Calculated properties

We ran HSE06 on In2Al6Sb5As3 in No. 156 ((0001)-plane biaxial strain: -0.5%) and found that its computed direct band gap is 0.384 eV and its optical transition energy (median) is 4.331 eV.